crystal & space group & system & theory & remark & ΔE$_{f}$ [eV per atom] \\
\hline
Sb2AsBi & I-42d & - & SevenNet-0 (machine-learned potential) & - & 0.08 \\
Ba$_{3}$GeS$_{4}$ & P4/mmm & - & BEEF-vdW & - & -1.67 \\
Cu3Pb & Pmmn & - & MS-B86bl & doubtful: it includes the strain energy of another functional's geometry & 0.16 \\
Hf$_{2}$PdP & Cmcm & - & PBEsol & - & -0.89 \\
La$_{6}$In$_{2}$GaGe & F222 & - & PBEsol & - & -0.54 \\
Sr2Te3 & P-1 & - & HSE06 & - & -1.46 \\
Ag$_{2}$SiS$_{3}$ & Cmc2$_{1}$ & - & r2SCAN & - & -0.47 \\
V$_{2}$Pb & I4/mmm & - & PET-OMat-S (machine-learned potential) & - & 0.29 \\
Ga5AlP3As3 & P3m1 & - & r2SCAN-L & doubtful: it includes the strain energy of another functional's geometry & -0.49 \\
V$_{3}$Co$_{2}$ & P4/mmm & - & PET-OMat-S (machine-learned potential) & - & -0.09 \\
Hf$_{6}$CoSe$_{2}$ & P-62m & - & r2SCAN+rVV10 & - & -0.67 \\
SnSi$_{2}$O$_{6}$ & C222 & P2 ordering, 33% unlike pairs & PBEsol+D3(BJ) & doubtful: it includes the strain energy of another functional's geometry & -2.26 \\